Relaxed structures from a DFT study of an adlayer of OH on Al-terminated Ni2Al3(10-11)

They can include metastable forms and reference structures, such as a clean host or a free molecule. Learned potentials proposed many of the starting structures, and made any amorphous part.

A slab (Al60H7Ni30O7), relaxed in rev-vdW-DF2 with the first 50 atoms held:
104
Lattice="11.7163 0 0 -5.5533 10.3166 0 0 0 25" pbc="T T F"
Al 5.361 1.13 6
Al 1.908 3.193 6
Al -1.546 5.256 6
Al 6.716 7.32 6
Al 3.262 9.383 6
Al 2.685 0.572 6.107
Al 8.154 1.882 6.054
Al -0.769 2.635 6.107
Al 4.7 3.946 6.054
Al 7.493 4.698 6.107
Al 1.246 6.009 6.054
Al 4.039 6.762 6.107
Al -2.208 8.072 6.054
Al 0.585 8.825 6.107
Al 6.055 10.136 6.054
Ni 9.837 0.777 7.418
Ni 6.383 2.841 7.418
Ni 2.929 4.904 7.418
Ni -0.524 6.967 7.418
Ni -3.978 9.031 7.418
Ni 7.162 0.221 7.528
Ni 3.708 2.284 7.528
Ni 0.254 4.348 7.528
Ni -3.2 6.411 7.528
Ni 5.063 8.474 7.528
Al 2.598 0.427 8.839
Al -0.856 2.49 8.839
Al 7.407 4.553 8.839
Al 3.953 6.617 8.839
Al 0.499 8.68 8.839
Al 5.391 1.179 8.892
Al 8.184 1.932 8.946
Al 1.937 3.243 8.892
Al 4.73 3.995 8.946
Al -1.517 5.306 8.892
Al 1.276 6.059 8.946
Al 6.746 7.369 8.892
Al -2.178 8.122 8.946
Al 3.292 9.433 8.892
Al 6.085 10.185 8.946
Ni 7.074 0.074 10.257
Ni 3.62 2.138 10.257
Ni 0.166 4.201 10.257
Ni -3.287 6.264 10.257
Ni 4.975 8.328 10.257
Ni 0.945 1.582 10.366
Ni 9.207 3.645 10.366
Ni 5.753 5.708 10.366
Ni 2.299 7.771 10.366
Ni -1.155 9.835 10.366
Al 1.194 5.944 11.619
Al 5.445 1.23 11.715
Al 8.107 1.787 11.707
Al 1.964 3.326 11.719
Al 4.655 3.84 11.686
Al 7.436 4.575 11.742
Al -1.485 5.349 11.728
Al 3.959 6.645 11.673
Al 6.782 7.445 11.72
Al -2.263 7.988 11.675
Al 6.008 10.062 11.704
Al 2.643 0.517 11.798
Al -0.855 2.516 11.755
Al 0.549 8.744 11.755
Al 3.322 9.477 11.784
Ni 5.673 5.578 13.082
Ni -1.217 9.687 13.087
Ni 0.844 1.45 13.167
Ni 6.402 2.896 13.246
Ni 9.101 3.498 13.248
Ni 3.038 5.032 13.231
Ni -0.482 7.042 13.174
Ni 2.165 7.575 13.179
Ni 9.866 0.863 13.334
Ni -3.891 9.129 13.268
Al 5.006 1.251 14.35
Al 1.026 5.638 14.345
Al 2.11 3.158 14.352
Al -1.685 5.338 14.39
Al 4.125 6.883 14.393
Al 6.831 7.295 14.365
Al 3.227 9.351 14.461
Al 8.068 1.873 14.62
Al -0.715 2.688 14.617
Al 7.353 4.681 14.641
Al -2.21 7.982 14.595
Al 5.925 9.907 14.606
Al 4.72 3.95 14.65
Al 0.416 8.732 14.679
Al 2.306 0.455 14.873
O 1.79 9.492 15.665
O 3.861 0.786 15.937
O 6.021 4.327 16.029
O -0.95 8.382 15.994
O 0.864 0.14 16.074
H 7.399 0.036 16.204
O 7.94 1.588 16.378
O -0.729 2.332 16.394
H 0.434 0.95 16.476
H -1.158 9.19 16.512
H 3.746 1.531 16.562
H 5.874 5.045 16.674
H 8.811 1.657 16.819
H -0.529 3.087 16.973

A slab (Al60H10Ni30O10), relaxed in rev-vdW-DF2 with the first 50 atoms held:
110
Lattice="11.7163 0 0 -5.5533 10.3166 0 0 0 25" pbc="T T F"
Al 5.361 1.13 6
Al 1.908 3.193 6
Al -1.546 5.256 6
Al 6.716 7.32 6
Al 3.262 9.383 6
Al 2.685 0.572 6.107
Al 8.154 1.882 6.054
Al -0.769 2.635 6.107
Al 4.7 3.946 6.054
Al 7.493 4.698 6.107
Al 1.246 6.009 6.054
Al 4.039 6.762 6.107
Al -2.208 8.072 6.054
Al 0.585 8.825 6.107
Al 6.055 10.136 6.054
Ni 9.837 0.777 7.418
Ni 6.383 2.841 7.418
Ni 2.929 4.904 7.418
Ni -0.524 6.967 7.418
Ni -3.978 9.031 7.418
Ni 7.162 0.221 7.528
Ni 3.708 2.284 7.528
Ni 0.254 4.348 7.528
Ni -3.2 6.411 7.528
Ni 5.063 8.474 7.528
Al 2.598 0.427 8.839
Al -0.856 2.49 8.839
Al 7.407 4.553 8.839
Al 3.953 6.617 8.839
Al 0.499 8.68 8.839
Al 5.391 1.179 8.892
Al 8.184 1.932 8.946
Al 1.937 3.243 8.892
Al 4.73 3.995 8.946
Al -1.517 5.306 8.892
Al 1.276 6.059 8.946
Al 6.746 7.369 8.892
Al -2.178 8.122 8.946
Al 3.292 9.433 8.892
Al 6.085 10.185 8.946
Ni 7.074 0.074 10.257
Ni 3.62 2.138 10.257
Ni 0.166 4.201 10.257
Ni -3.287 6.264 10.257
Ni 4.975 8.328 10.257
Ni 0.945 1.582 10.366
Ni 9.207 3.645 10.366
Ni 5.753 5.708 10.366
Ni 2.299 7.771 10.366
Ni -1.155 9.835 10.366
Al 4.68 3.855 11.643
Al -1.483 5.4 11.641
Al 2.597 0.45 11.723
Al 5.433 1.232 11.722
Al 8.139 1.773 11.706
Al 1.989 3.306 11.733
Al 1.184 5.936 11.685
Al 3.968 6.643 11.694
Al 6.777 7.434 11.697
Al -2.277 7.992 11.65
Al 0.524 8.754 11.742
Al 6.01 10.057 11.682
Al -0.811 2.525 11.752
Al 7.449 4.618 11.8
Al 3.348 9.491 11.778
Ni 2.198 7.684 13.121
Ni -1.271 9.685 13.101
Ni 9.95 0.847 13.249
Ni 0.884 1.425 13.229
Ni 9.148 3.492 13.161
Ni 5.629 5.493 13.209
Ni -0.487 7.06 13.181
Ni 6.473 2.86 13.27
Ni 2.963 5.043 13.265
Ni -3.935 9.067 13.263
Al -1.297 5.145 14.214
Al 6.812 7.205 14.328
Al 5.376 1.057 14.378
Al 1.809 3.3 14.381
Al 4.505 3.608 14.39
Al 4.06 6.766 14.442
Al -2.21 7.995 14.52
Al 3.282 9.416 14.51
Al 2.707 0.579 14.578
Al 1.185 5.966 14.626
Al 6.072 10.03 14.61
Al 8.173 1.849 14.711
Al -0.782 2.526 14.675
Al 0.514 8.58 14.719
Al 7.506 4.484 14.767
O 7.519 6.098 15.666
O 3.945 8.084 15.746
O 8.205 0.326 15.779
O 0.182 10.104 15.844
O 0.995 7.243 16.038
O 7.907 3.171 16.061
H -3.437 6.564 16.168
H 4.711 8.521 16.244
O 3.054 0.231 16.324
H 7.372 0.154 16.285
O -2.292 7.705 16.287
H -0.695 10.09 16.323
O 5.865 9.788 16.375
O -1.084 2.414 16.453
H 8.739 3.216 16.591
H 1.79 7.447 16.571
H -2.62 8.511 16.738
H 11 0.252 16.796
H 2.538 0.688 17.009
H -0.5 2.958 17.007

A slab (Al60H10Ni30O10), relaxed in rev-vdW-DF2 with the first 50 atoms held:
110
Lattice="11.7163 0 0 -5.5533 10.3166 0 0 0 25" pbc="T T F"
Al 5.361 1.13 6
Al 1.908 3.193 6
Al -1.546 5.256 6
Al 6.716 7.32 6
Al 3.262 9.383 6
Al 2.685 0.572 6.107
Al 8.154 1.882 6.054
Al -0.769 2.635 6.107
Al 4.7 3.946 6.054
Al 7.493 4.698 6.107
Al 1.246 6.009 6.054
Al 4.039 6.762 6.107
Al -2.208 8.072 6.054
Al 0.585 8.825 6.107
Al 6.055 10.136 6.054
Ni 9.837 0.777 7.418
Ni 6.383 2.841 7.418
Ni 2.929 4.904 7.418
Ni -0.524 6.967 7.418
Ni -3.978 9.031 7.418
Ni 7.162 0.221 7.528
Ni 3.708 2.284 7.528
Ni 0.254 4.348 7.528
Ni -3.2 6.411 7.528
Ni 5.063 8.474 7.528
Al 2.598 0.427 8.839
Al -0.856 2.49 8.839
Al 7.407 4.553 8.839
Al 3.953 6.617 8.839
Al 0.499 8.68 8.839
Al 5.391 1.179 8.892
Al 8.184 1.932 8.946
Al 1.937 3.243 8.892
Al 4.73 3.995 8.946
Al -1.517 5.306 8.892
Al 1.276 6.059 8.946
Al 6.746 7.369 8.892
Al -2.178 8.122 8.946
Al 3.292 9.433 8.892
Al 6.085 10.185 8.946
Ni 7.074 0.074 10.257
Ni 3.62 2.138 10.257
Ni 0.166 4.201 10.257
Ni -3.287 6.264 10.257
Ni 4.975 8.328 10.257
Ni 0.945 1.582 10.366
Ni 9.207 3.645 10.366
Ni 5.753 5.708 10.366
Ni 2.299 7.771 10.366
Ni -1.155 9.835 10.366
Al 2.62 0.464 11.704
Al 5.432 1.263 11.702
Al 8.114 1.798 11.678
Al -0.845 2.503 11.7
Al 1.992 3.326 11.69
Al 4.666 3.877 11.695
Al 1.163 5.911 11.741
Al 6.789 7.461 11.653
Al -2.253 7.984 11.662
Al 0.51 8.682 11.691
Al 3.331 9.473 11.729
Al 6.005 10.049 11.69
Al 7.461 4.67 11.838
Al -1.482 5.352 11.766
Al 3.984 6.68 11.772
Ni 9.156 3.468 13.135
Ni -1.212 9.705 13.126
Ni 0.869 1.487 13.169
Ni 6.474 2.961 13.216
Ni 2.989 4.997 13.231
Ni 5.63 5.58 13.238
Ni -0.533 7.09 13.184
Ni 2.175 7.588 13.156
Ni 9.919 0.799 13.259
Ni -3.902 9.122 13.286
Al 6.779 7.284 14.226
Al 5.376 1.173 14.338
Al 2.063 3.185 14.328
Al 2.779 0.646 14.44
Al 3.262 9.37 14.373
Al -0.848 2.564 14.513
Al -1.594 5.306 14.454
Al 0.635 8.906 14.51
Al 8.045 1.633 14.552
Al 4.67 3.818 14.609
Al -2.193 8.091 14.605
Al 6.131 10.142 14.613
Al 3.915 6.672 14.722
Al 1.162 6.297 15.048
Al 7.385 4.196 15.111
O 4.119 8.313 15.646
O -0.159 5.174 15.687
O 8.678 5.372 15.7
O 8.023 2.686 16.114
O 5.768 4.275 16.134
O 2.719 6.098 16.113
O 0.654 7.866 16.076
H 4.832 8.757 16.194
O -0.874 2.706 16.316
H -0.147 4.375 16.278
H -3.009 6.14 16.322
O -2.12 7.849 16.41
O 5.943 10.051 16.415
H 8.942 2.784 16.479
H -0.248 7.794 16.485
H -0.573 1.881 16.751
H 5.781 3.666 16.898
H 2.695 6.727 16.862
H -4.974 9.779 16.895
H -2.482 8.552 16.973

A slab (Al60H10Ni30O10), relaxed in rev-vdW-DF2 with the first 50 atoms held:
110
Lattice="11.7163 0 0 -5.5533 10.3166 0 0 0 25" pbc="T T F"
Al 5.361 1.13 6
Al 1.908 3.193 6
Al -1.546 5.256 6
Al 6.716 7.32 6
Al 3.262 9.383 6
Al 2.685 0.572 6.107
Al 8.154 1.882 6.054
Al -0.769 2.635 6.107
Al 4.7 3.946 6.054
Al 7.493 4.698 6.107
Al 1.246 6.009 6.054
Al 4.039 6.762 6.107
Al -2.208 8.072 6.054
Al 0.585 8.825 6.107
Al 6.055 10.136 6.054
Ni 9.837 0.777 7.418
Ni 6.383 2.841 7.418
Ni 2.929 4.904 7.418
Ni -0.524 6.967 7.418
Ni -3.978 9.031 7.418
Ni 7.162 0.221 7.528
Ni 3.708 2.284 7.528
Ni 0.254 4.348 7.528
Ni -3.2 6.411 7.528
Ni 5.063 8.474 7.528
Al 2.598 0.427 8.839
Al -0.856 2.49 8.839
Al 7.407 4.553 8.839
Al 3.953 6.617 8.839
Al 0.499 8.68 8.839
Al 5.391 1.179 8.892
Al 8.184 1.932 8.946
Al 1.937 3.243 8.892
Al 4.73 3.995 8.946
Al -1.517 5.306 8.892
Al 1.276 6.059 8.946
Al 6.746 7.369 8.892
Al -2.178 8.122 8.946
Al 3.292 9.433 8.892
Al 6.085 10.185 8.946
Ni 7.074 0.074 10.257
Ni 3.62 2.138 10.257
Ni 0.166 4.201 10.257
Ni -3.287 6.264 10.257
Ni 4.975 8.328 10.257
Ni 0.945 1.582 10.366
Ni 9.207 3.645 10.366
Ni 5.753 5.708 10.366
Ni 2.299 7.771 10.366
Ni -1.155 9.835 10.366
Al 6.792 7.453 11.647
Al 2.619 0.43 11.657
Al 5.429 1.275 11.694
Al 8.105 1.807 11.696
Al -0.858 2.482 11.661
Al 1.966 3.308 11.748
Al 4.643 3.886 11.7
Al 1.165 5.909 11.748
Al -2.25 7.977 11.657
Al 0.509 8.682 11.686
Al 3.322 9.475 11.741
Al 5.994 10.03 11.677
Al 7.458 4.666 11.832
Al -1.479 5.354 11.778
Al 3.974 6.667 11.793
Ni 0.889 1.437 13.058
Ni -1.209 9.723 13.114
Ni 6.468 2.978 13.228
Ni 9.172 3.485 13.168
Ni -0.538 7.11 13.189
Ni 2.167 7.604 13.172
Ni 9.927 0.807 13.293
Ni 2.942 4.966 13.271
Ni 5.626 5.562 13.264
Ni -3.905 9.114 13.258
Al 6.756 7.301 14.217
Al 5.408 1.181 14.33
Al 2.788 0.665 14.371
Al -0.737 2.607 14.366
Al 3.275 9.372 14.391
Al 1.98 3.149 14.46
Al -1.606 5.334 14.505
Al 0.632 8.964 14.499
Al 8.08 1.692 14.581
Al 4.604 3.794 14.614
Al -2.204 8.11 14.591
Al 6.158 10.151 14.597
Al 3.884 6.647 14.729
Al 7.28 4.295 15.091
Al 1.126 6.412 15.074
O 8.652 5.361 15.747
O 4.147 8.29 15.657
O 0.466 2.938 15.848
O -0.211 5.367 15.789
O 7.898 2.744 16.148
O 5.673 4.308 16.146
O 2.668 6.134 16.136
O 0.638 7.988 16.099
H 0.043 4.521 16.232
H 4.921 8.661 16.157
H 0.676 2.113 16.335
H -3.047 6.19 16.293
O -2.208 7.897 16.393
O 6.089 10.08 16.403
H -0.253 7.918 16.524
H 8.684 2.942 16.689
H 10.937 0.282 16.828
H 5.713 3.681 16.893
H 2.68 6.748 16.897
H -2.75 8.535 16.889

A slab (Al60H10Ni30O10), relaxed in rev-vdW-DF2 with the first 50 atoms held:
110
Lattice="11.7163 0 0 -5.5533 10.3166 0 0 0 25" pbc="T T F"
Al 5.361 1.13 6
Al 1.908 3.193 6
Al -1.546 5.256 6
Al 6.716 7.32 6
Al 3.262 9.383 6
Al 2.685 0.572 6.107
Al 8.154 1.882 6.054
Al -0.769 2.635 6.107
Al 4.7 3.946 6.054
Al 7.493 4.698 6.107
Al 1.246 6.009 6.054
Al 4.039 6.762 6.107
Al -2.208 8.072 6.054
Al 0.585 8.825 6.107
Al 6.055 10.136 6.054
Ni 9.837 0.777 7.418
Ni 6.383 2.841 7.418
Ni 2.929 4.904 7.418
Ni -0.524 6.967 7.418
Ni -3.978 9.031 7.418
Ni 7.162 0.221 7.528
Ni 3.708 2.284 7.528
Ni 0.254 4.348 7.528
Ni -3.2 6.411 7.528
Ni 5.063 8.474 7.528
Al 2.598 0.427 8.839
Al -0.856 2.49 8.839
Al 7.407 4.553 8.839
Al 3.953 6.617 8.839
Al 0.499 8.68 8.839
Al 5.391 1.179 8.892
Al 8.184 1.932 8.946
Al 1.937 3.243 8.892
Al 4.73 3.995 8.946
Al -1.517 5.306 8.892
Al 1.276 6.059 8.946
Al 6.746 7.369 8.892
Al -2.178 8.122 8.946
Al 3.292 9.433 8.892
Al 6.085 10.185 8.946
Ni 7.074 0.074 10.257
Ni 3.62 2.138 10.257
Ni 0.166 4.201 10.257
Ni -3.287 6.264 10.257
Ni 4.975 8.328 10.257
Ni 0.945 1.582 10.366
Ni 9.207 3.645 10.366
Ni 5.753 5.708 10.366
Ni 2.299 7.771 10.366
Ni -1.155 9.835 10.366
Al 4.684 3.855 11.65
Al -1.483 5.387 11.646
Al -2.279 7.992 11.649
Al 2.612 0.455 11.722
Al 5.439 1.232 11.731
Al 8.133 1.766 11.738
Al -0.837 2.519 11.728
Al 1.985 3.307 11.741
Al 1.185 5.934 11.684
Al 3.963 6.641 11.69
Al 6.782 7.432 11.696
Al 0.519 8.746 11.734
Al 6.021 10.055 11.663
Al 7.451 4.615 11.804
Al 3.35 9.49 11.761
Ni 2.196 7.689 13.121
Ni -1.263 9.676 13.112
Ni 9.959 0.841 13.196
Ni 0.904 1.431 13.19
Ni 9.108 3.465 13.233
Ni 5.627 5.517 13.21
Ni -0.499 7.052 13.176
Ni 6.491 2.859 13.274
Ni 2.975 5.042 13.275
Ni -3.932 9.083 13.258
Al -1.413 5.201 14.235
Al 6.786 7.25 14.328
Al 5.396 1.054 14.378
Al 1.902 3.26 14.408
Al 4.552 3.615 14.399
Al 4.045 6.8 14.437
Al -0.662 2.652 14.544
Al -2.221 7.996 14.527
Al 3.251 9.475 14.499
Al 2.704 0.566 14.581
Al 1.15 5.913 14.604
Al 6.035 10.047 14.561
Al 0.521 8.554 14.705
Al 7.419 4.54 14.759
Al 8.555 2.017 15.135
O 7.454 6.16 15.703
O 8.201 0.354 15.829
O 3.906 8.116 15.758
O 0.207 10.083 15.855
O 0.977 7.203 16.016
O 10.189 2.236 16.141
O 7.671 3.321 16.191
H -3.493 6.606 16.191
H 7.319 0.184 16.251
O -2.299 7.783 16.307
H 4.654 8.488 16.296
H -0.648 10.013 16.346
O 2.822 0.257 16.38
O 5.861 10.009 16.365
H 10.53 1.381 16.516
H 1.775 7.4 16.547
H -2.609 8.599 16.752
H -4.988 9.985 16.816
H 2.832 1.059 16.928
H 8.18 3.599 16.977

A slab (Al60H12Ni30O12), relaxed in rev-vdW-DF2 with the first 50 atoms held:
114
Lattice="11.7163 0 0 -5.5533 10.3166 0 0 0 25" pbc="T T F"
Al 5.361 1.13 6
Al 1.908 3.193 6
Al -1.546 5.256 6
Al 6.716 7.32 6
Al 3.262 9.383 6
Al 2.685 0.572 6.107
Al 8.154 1.882 6.054
Al -0.769 2.635 6.107
Al 4.7 3.946 6.054
Al 7.493 4.698 6.107
Al 1.246 6.009 6.054
Al 4.039 6.762 6.107
Al -2.208 8.072 6.054
Al 0.585 8.825 6.107
Al 6.055 10.136 6.054
Ni 9.837 0.777 7.418
Ni 6.383 2.841 7.418
Ni 2.929 4.904 7.418
Ni -0.524 6.967 7.418
Ni -3.978 9.031 7.418
Ni 7.162 0.221 7.528
Ni 3.708 2.284 7.528
Ni 0.254 4.348 7.528
Ni -3.2 6.411 7.528
Ni 5.063 8.474 7.528
Al 2.598 0.427 8.839
Al -0.856 2.49 8.839
Al 7.407 4.553 8.839
Al 3.953 6.617 8.839
Al 0.499 8.68 8.839
Al 5.391 1.179 8.892
Al 8.184 1.932 8.946
Al 1.937 3.243 8.892
Al 4.73 3.995 8.946
Al -1.517 5.306 8.892
Al 1.276 6.059 8.946
Al 6.746 7.369 8.892
Al -2.178 8.122 8.946
Al 3.292 9.433 8.892
Al 6.085 10.185 8.946
Ni 7.074 0.074 10.257
Ni 3.62 2.138 10.257
Ni 0.166 4.201 10.257
Ni -3.287 6.264 10.257
Ni 4.975 8.328 10.257
Ni 0.945 1.582 10.366
Ni 9.207 3.645 10.366
Ni 5.753 5.708 10.366
Ni 2.299 7.771 10.366
Ni -1.155 9.835 10.366
Al -1.48 5.405 11.64
Al 2.6 0.442 11.706
Al 8.118 1.786 11.701
Al -0.819 2.527 11.733
Al 2.008 3.324 11.673
Al 4.672 3.833 11.705
Al 1.194 5.938 11.691
Al 3.975 6.668 11.746
Al 6.782 7.432 11.671
Al -2.269 8 11.658
Al 0.527 8.747 11.746
Al 6 10.056 11.666
Al 5.426 1.236 11.777
Al 7.44 4.596 11.776
Al 3.334 9.497 11.771
Ni 9.155 3.493 13.138
Ni 5.64 5.541 13.116
Ni 2.207 7.684 13.148
Ni -1.266 9.72 13.144
Ni 9.935 0.845 13.23
Ni 0.881 1.439 13.176
Ni -0.487 7.072 13.186
Ni -3.954 9.035 13.241
Ni 6.457 2.901 13.279
Ni 2.98 5.019 13.251
Al 1.643 3.407 14.248
Al -1.253 5.125 14.203
Al 6.809 7.187 14.289
Al 2.601 0.464 14.511
Al 5.358 1.125 14.511
Al -2.206 7.987 14.53
Al 3.308 9.389 14.496
Al 1.214 6.003 14.621
Al 6.05 10.038 14.562
Al 8.13 1.846 14.693
Al -0.823 2.502 14.657
Al 4.618 3.905 14.7
Al 7.58 4.47 14.741
Al 4.087 6.592 14.688
Al 0.536 8.582 14.71
O 4.495 2.329 15.676
O 7.48 6.086 15.676
O 4.029 8.132 15.74
O 8.248 0.322 15.761
O 0.23 10.058 15.884
O 4.39 5.251 16.047
O 7.961 3.173 16.066
O 0.965 7.232 16.057
H 3.749 1.967 16.232
H -3.481 6.537 16.178
H 7.446 0.132 16.305
O 2.715 0.54 16.312
O -2.317 7.777 16.312
H 4.774 8.556 16.261
H -0.564 9.917 16.445
O 5.992 9.91 16.363
O -1.067 2.418 16.45
H 8.815 3.185 16.566
H 1.834 0.417 16.721
H 11.073 0.368 16.742
H 5.105 5.404 16.696
H 1.711 7.419 16.659
H -2.737 8.536 16.76
H -0.462 2.973 16.97

A slab (Al60H12Ni30O12), relaxed in rev-vdW-DF2 with the first 50 atoms held:
114
Lattice="11.7163 0 0 -5.5533 10.3166 0 0 0 25" pbc="T T F"
Al 5.361 1.13 6
Al 1.908 3.193 6
Al -1.546 5.256 6
Al 6.716 7.32 6
Al 3.262 9.383 6
Al 2.685 0.572 6.107
Al 8.154 1.882 6.054
Al -0.769 2.635 6.107
Al 4.7 3.946 6.054
Al 7.493 4.698 6.107
Al 1.246 6.009 6.054
Al 4.039 6.762 6.107
Al -2.208 8.072 6.054
Al 0.585 8.825 6.107
Al 6.055 10.136 6.054
Ni 9.837 0.777 7.418
Ni 6.383 2.841 7.418
Ni 2.929 4.904 7.418
Ni -0.524 6.967 7.418
Ni -3.978 9.031 7.418
Ni 7.162 0.221 7.528
Ni 3.708 2.284 7.528
Ni 0.254 4.348 7.528
Ni -3.2 6.411 7.528
Ni 5.063 8.474 7.528
Al 2.598 0.427 8.839
Al -0.856 2.49 8.839
Al 7.407 4.553 8.839
Al 3.953 6.617 8.839
Al 0.499 8.68 8.839
Al 5.391 1.179 8.892
Al 8.184 1.932 8.946
Al 1.937 3.243 8.892
Al 4.73 3.995 8.946
Al -1.517 5.306 8.892
Al 1.276 6.059 8.946
Al 6.746 7.369 8.892
Al -2.178 8.122 8.946
Al 3.292 9.433 8.892
Al 6.085 10.185 8.946
Ni 7.074 0.074 10.257
Ni 3.62 2.138 10.257
Ni 0.166 4.201 10.257
Ni -3.287 6.264 10.257
Ni 4.975 8.328 10.257
Ni 0.945 1.582 10.366
Ni 9.207 3.645 10.366
Ni 5.753 5.708 10.366
Ni 2.299 7.771 10.366
Ni -1.155 9.835 10.366
Al -1.48 5.404 11.627
Al -2.275 8.004 11.647
Al 2.602 0.444 11.711
Al 8.118 1.784 11.698
Al -0.818 2.527 11.733
Al 2.008 3.325 11.676
Al 4.671 3.836 11.707
Al 1.196 5.938 11.691
Al 6.777 7.432 11.676
Al 0.532 8.746 11.737
Al 6.001 10.056 11.671
Al 5.427 1.237 11.773
Al 7.439 4.596 11.776
Al 3.978 6.674 11.755
Al 3.334 9.495 11.778
Ni 9.15 3.486 13.133
Ni 5.641 5.543 13.127
Ni -0.493 7.074 13.142
Ni -1.26 9.711 13.14
Ni 9.936 0.845 13.232
Ni 0.889 1.448 13.181
Ni 2.204 7.68 13.175
Ni 6.456 2.9 13.276
Ni 2.974 5.025 13.255
Ni -3.956 9.028 13.252
Al -1.267 5.129 14.183
Al 1.634 3.423 14.254
Al 6.827 7.173 14.295
Al 2.612 0.451 14.513
Al 5.353 1.141 14.499
Al -2.202 7.968 14.512
Al 3.319 9.383 14.506
Al 1.188 6.03 14.633
Al 6.059 10.059 14.564
Al 8.129 1.836 14.693
Al -0.831 2.508 14.653
Al 4.615 3.913 14.7
Al 7.579 4.459 14.742
Al 4.07 6.587 14.709
Al 0.531 8.622 14.683
O 4.477 2.336 15.664
O 7.489 6.076 15.698
O 4.136 8.153 15.689
O 8.255 0.312 15.762
O 0.224 10.102 15.865
O 0.851 7.283 16.041
O 7.966 3.163 16.066
O 4.38 5.248 16.053
H 3.744 1.971 16.232
H -3.457 6.477 16.197
H 4.854 8.575 16.246
H 7.466 0.113 16.32
O 2.751 0.485 16.316
O -2.154 7.732 16.311
O -1.07 2.438 16.449
O 6.037 9.94 16.367
H -0.582 9.977 16.412
H 8.825 3.174 16.559
H 0.042 7.123 16.573
H 1.868 0.343 16.721
H 5.066 5.398 16.73
H 11.11 0.391 16.751
H -2.547 8.483 16.798
H -0.451 2.983 16.962

A slab (Al60H12Ni30O12), relaxed in rev-vdW-DF2 with the first 50 atoms held:
114
Lattice="11.7163 0 0 -5.5533 10.3166 0 0 0 25" pbc="T T F"
Al 5.361 1.13 6
Al 1.908 3.193 6
Al -1.546 5.256 6
Al 6.716 7.32 6
Al 3.262 9.383 6
Al 2.685 0.572 6.107
Al 8.154 1.882 6.054
Al -0.769 2.635 6.107
Al 4.7 3.946 6.054
Al 7.493 4.698 6.107
Al 1.246 6.009 6.054
Al 4.039 6.762 6.107
Al -2.208 8.072 6.054
Al 0.585 8.825 6.107
Al 6.055 10.136 6.054
Ni 9.837 0.777 7.418
Ni 6.383 2.841 7.418
Ni 2.929 4.904 7.418
Ni -0.524 6.967 7.418
Ni -3.978 9.031 7.418
Ni 7.162 0.221 7.528
Ni 3.708 2.284 7.528
Ni 0.254 4.348 7.528
Ni -3.2 6.411 7.528
Ni 5.063 8.474 7.528
Al 2.598 0.427 8.839
Al -0.856 2.49 8.839
Al 7.407 4.553 8.839
Al 3.953 6.617 8.839
Al 0.499 8.68 8.839
Al 5.391 1.179 8.892
Al 8.184 1.932 8.946
Al 1.937 3.243 8.892
Al 4.73 3.995 8.946
Al -1.517 5.306 8.892
Al 1.276 6.059 8.946
Al 6.746 7.369 8.892
Al -2.178 8.122 8.946
Al 3.292 9.433 8.892
Al 6.085 10.185 8.946
Ni 7.074 0.074 10.257
Ni 3.62 2.138 10.257
Ni 0.166 4.201 10.257
Ni -3.287 6.264 10.257
Ni 4.975 8.328 10.257
Ni 0.945 1.582 10.366
Ni 9.207 3.645 10.366
Ni 5.753 5.708 10.366
Ni 2.299 7.771 10.366
Ni -1.155 9.835 10.366
Al 4.677 3.856 11.628
Al 2.603 0.45 11.713
Al 5.434 1.229 11.717
Al 8.134 1.773 11.703
Al -0.826 2.507 11.725
Al 1.971 3.325 11.732
Al -1.482 5.366 11.714
Al 1.168 5.934 11.696
Al 3.962 6.653 11.675
Al 6.791 7.442 11.674
Al -2.257 7.974 11.658
Al 6.014 10.055 11.671
Al 7.451 4.615 11.784
Al 0.503 8.725 11.75
Al 3.335 9.482 11.767
Ni 5.637 5.539 13.148
Ni 2.182 7.682 13.133
Ni -1.274 9.691 13.103
Ni 9.93 0.805 13.212
Ni 0.896 1.453 13.219
Ni 6.473 2.851 13.242
Ni 9.148 3.508 13.178
Ni 2.984 5.05 13.19
Ni -3.931 9.089 13.245
Ni -0.504 7 13.251
Al 6.786 7.254 14.285
Al 5.347 1.094 14.37
Al 2.01 3.219 14.397
Al 4.57 3.701 14.375
Al -1.531 5.241 14.421
Al 4.039 6.755 14.43
Al -2.224 8.036 14.535
Al 3.265 9.43 14.517
Al 2.693 0.548 14.593
Al -0.819 2.446 14.554
Al 6.073 10.035 14.591
Al 8.17 1.921 14.747
Al 7.369 4.526 14.726
Al 1.227 5.994 14.702
Al 0.484 8.609 14.719
O 1.268 4.386 15.665
O 7.383 6.145 15.657
O 3.957 8.095 15.728
O 8.212 0.377 15.784
O 0.182 10.158 15.84
O 7.772 3.259 16.07
O 0.97 7.311 16.061
H 0.544 3.999 16.22
O -1.658 5.098 16.214
H 8.129 6.544 16.197
H 4.728 8.521 16.227
H 7.369 0.204 16.277
O -0.667 2.57 16.33
O -2.341 7.788 16.31
H -0.684 10.143 16.337
O 3.036 0.254 16.352
O 5.901 9.771 16.357
H -1.159 3.339 16.693
H 8.481 3.594 16.659
H -1.545 5.953 16.679
H 1.721 7.514 16.653
H -2.634 8.625 16.733
H 11.107 0.231 16.838
H 2.536 0.757 17.015
